Simulation summary

G0W0 with spin-orbit coupling predicts that K2PtAs2 (Cmcm) has a theoretical band gap of 0.9 eV.